First-principles data

We ran MACE-MPA-0 (machine-learned potential) on GaCoV$_{2}$ (Immm, no. 71) (remark: doubtful: it relaxed to a cell whose proportions differ from the given one's by over 8%) and found that its cell volume per atom is 13 A^3/atom. When MnBa$_{3}$Sb$_{2}$O$_{6}$ (P$\bar{3}$m1, no. 164) is calculated with r²SCAN (remark: doubtful), the distance from oxygen to the furthest atom in its first coordination sphere is 2.157 Å. We ran PBEsol on Pd$_{3}$CoZr$_{2}$Ge$_{3}$ (Amm2, no. 38) and found that its density of electronic states g(E) within roughly 0.2 eV on either side of the Fermi level is 0.646 states/eV per atom. We ran r²SCAN on Co$_{3}$Rh$_{2}$ (Fmmm, no. 69) (under 5 GPa pressure) and found that its magnetic moment per atom is 1.4 Bohr magnetons per atom. When a 2D form of H$_{2}$CoO$_{2}$ (ferromagnetic alignment) is calculated with rev-vdW-DF2, the density of electronic states g(E) within roughly 0.4 eV on either side of the Fermi level is 0.624 states/eV per atom, the spin polarization P close to the Fermi level is -88.26 % and the maximum site-projected spin moment is 2.606 Bohr magnetons. When Au4B (R-3m) is calculated with HSE06, the theoretical band-gap energy is 0.0 eV. We ran r²SCAN on LaLi3Al2 (P6/mmm) and found that its density of electronic states g(E) within roughly 0.2 eV on either side of the Fermi level is 0.647 states/eV per atom. When Pt$_{5}$La (R3m, no. 160) is calculated with rVV10 (remark: doubtful: it includes the strain energy of another functional's geometry), the formation energy is -0.5 eV per atom. When CSi5 (C222) (+4.5% biaxial strain in the (010) plane, other dimensions held) is calculated with GFN1-xTB (tight binding) (remark: doubtful: the gap is so narrow that the bands may be crossed or inverted), the theoretical band-gap energy is 0.1 eV. We ran PBEsol on Sc$_{5}$AsS$_{4}$ (Immm, no. 71) and found that its bulk modulus B is 106 GPa. We ran PBEsol on BiSrCs (P4/nmm, no. 129) (under 1 GPa pressure) and found that its 50th-percentile optical transition energy is 3.059 eV. When Zn$_{2}$Ni$_{4}$IrCoC$_{2}$ (I4/mmm, no. 139) is calculated with r²SCAN, the theoretical band-gap energy is 0.0 eV. When SnFe$_{2}$Ti (P4/mmm, no. 123) is calculated with PBEsol, the lowest Γ-point phonon frequency excluding acoustic modes (imaginary reported as negative) is 151.2 cm⁻¹. When MnCoFe6Pt2Ni6 (Cm) is calculated with PET-OMat-S (machine-learned potential), the formation energy is -0.1 eV per atom. We ran PBEsol on Pb$_{2}$ZnMg$_{3}$S$_{4}$Se$_{2}$ (P1, no. 1) and found that its theoretical density is 4.474 g/cm^3, its ⟨d$_{NN}$⟩ is 2.476 Å, its a-axis lattice constant is 6.358 Å, its cell length b is 7.454 Å, its unit-cell edge length c is 7.541 Å and its ⟨d⟩ from the Pb site to its 4 NNs is 2.910 Å. We ran vdW-DF-cx on Sn$_{2}$HfS$_{2}$Se$_{4}$ (Cm, no. 8) (remark: doubtful: it includes the strain energy of another functional's geometry) and found that its formation energy is -0.8 eV per atom. When CaNb$_{2}$O$_{6}$ (calcium metaniobate) (C2/m, no. 12) is calculated with MS-B86bl, the m$_{e}$* is 1.23 m_e. When AlPd$_{3}$ (Pm$\bar{3}$m, no. 221) is calculated with PET-OMAD-S (machine-learned potential), the VRH shear modulus G is 49.33 GPa, the VRH-averaged elastic modulus E is 135.3 GPa, the C$_{11}$ is 206.2 GPa, the C$_{12}$ is 160.9 GPa, the C$_{44}$ is 82.43 GPa and the ν$_{H}$ is 0.372. When GaS (P63/mmc) (started as NiAs type) is calculated with r²SCAN, the mean Fermi speed is 7.657 10⁵ m/s. When CdPb$_{3}$S$_{2}$Se$_{2}$ (R3m, no. 160) ((11$\bar{2}$0) biaxial strain, ε = -0.75%) is calculated with HSE06, the theoretical band-gap energy is 1.0 eV. When Al$_{3}$Cu$_{2}$NiHfSc$_{2}$ (Ima2, no. 46) is calculated with r²SCAN, the theoretical density is 6.131 g/cm^3, the ⟨d$_{NN}$⟩ is 2.577 Å, the a-axis lattice constant is 7.036 Å, the cell length b is 11.92 Å and the unit-cell edge length c is 6.910 Å. We ran r²SCAN on a 2D form of Mo$_{2}$WS$_{6}$ and found that its IP is 6.0 eV. When Ti$_{4}$CuNi$_{2}$Pt (P4mm, no. 99) is calculated with MACE-MPA-0 (machine-learned potential), the cell volume per atom is 14 A^3/atom. When CoLaSiP (P4/nmm, no. 129) is calculated with r²SCAN, the density of electronic states g(E) within roughly 0.2 eV on either side of the Fermi level is 0.409 states/eV per atom, the spin polarization P close to the Fermi level is 21.21 %, the VRH shear modulus G is 54.20 GPa, the VRH-averaged elastic modulus E is 137.0 GPa, the C$_{11}$ is 192.5 GPa and the C$_{12}$ is 56.70 GPa.